First-principles data

r2SCAN + T-matrix and Boltzmann transport run on diamond (carbon), substitutional Ni, charge +2, no free-carrier scattering, 1e20 defects/cm³ (remark: this method missed its lab check on dopants that give free carriers) finished: ⟨τ_ph-def⁻¹⟩ at 4 THz (mass difference only) = 0.82 ns⁻¹, ⟨τ_ph-def⁻¹⟩ at 6 THz (mass difference only) = 6.3 ns⁻¹, ⟨τ_ph-def⁻¹⟩ at 8 THz (mass difference only) = 41 ns⁻¹, ⟨τ_ph-def⁻¹⟩ at 12 THz (mass difference only) = 350 ns⁻¹, ⟨τ_ph-def⁻¹⟩ at 16 THz (mass difference only) = 87 ns⁻¹, ⟨τ_ph-def⁻¹⟩ at 24 THz (mass difference only) = 74 ns⁻¹